First-principles data

compound  case  method  remark  initial-state contribution to the In 1s binding energy shift from the average over In atoms in the defect-free film [eV]  initial-state In 1s core-level binding energy shift relative to the same atom in the defect-free structure [eV]
a-InGaZnO4 cooled at a rate of 3 × 10¹² K/s  In atom (bonded to 6 O; 2.52 Å from the defect) at an O vacancy holding one H (charge -1; as H on metal; the missing O was bonded to 2 Ga and 1 Zn; nearest metals Ga at 1.6 Å, Zn at 1.7 Å, Ga at 2.1 Å, Ga at 3.1 Å and Zn at 3.5 Å)  r²SCAN  not checked against measurements; a learned potential made the glass; it may ionize in a larger cell; metals trap two of the electrons, and in HSE06 such forms are almost never as stable as charge +1; without the cell's charged background, about 0.2 eV higher per unit of positive charge; with the core hole its sign may differ  -0.12  0.13
amorphous multicomponent oxide with In, Ga and Zn cations in a mole ratio of 1:1:2  In atom (neighbours O at 2.07, 2.08, 2.25 and 2.26 Å; H at 1.71 Å; nearest metal Zn at 2.96 Å; 1.71 Å from the defect) at an O vacancy holding two H (charge 0; as two H on metals; the missing O was bonded to 2 In and 2 Zn; nearest metals Zn at 2.1 Å, Zn at 2.2 Å, In at 2.2 Å, In at 2.5 Å and Zn at 3.5 Å)  r²SCAN  not checked against measurements; a learned potential made the glass; with the core hole its sign may differ  0.41  0.14
amorphous multicomponent oxide with In, Ga and Zn cations in a mole ratio of 1:3:2  In atom (bonded to 6 O; 2.85 Å from the defect) at interstitial H (charge -1; as a hydroxyl; nearest metals Zn at 2.5 Å, In at 2.7 Å, Ga at 2.8 Å, In at 2.8 Å and In at 3.0 Å)  r²SCAN  not checked against measurements; a learned potential made the glass; metals trap two of the electrons, and in HSE06 such forms are almost never as stable as charge +1; includes a lasting rearrangement of the glass; without the cell's charged background, about 0.2 eV higher per unit of positive charge; with the core hole its sign may differ  0.13  0.19
amorphous In-Ga mixed oxide with a molar In-to-Ga ratio of 2:1  In atom (with a share of the trapped electrons; neighbours O at 2.12, 2.18, 2.34 and 2.49 Å; nearest metal In at 2.79 Å; 3.41 Å from the defect) at interstitial H (charge -1; as a hydroxyl; nearest metals Ga at 2.4 Å, In at 2.4 Å, Ga at 2.4 Å, In at 2.7 Å and Ga at 2.7 Å)  r²SCAN  not checked against measurements; a learned potential made the glass; the structure isn't a minimum in HSE06; metals trap two of the electrons, and in HSE06 such forms are almost never as stable as charge +1; without the cell's charged background, about 0.2 eV higher per unit of positive charge; with the core hole its sign may differ  0.41  -0.23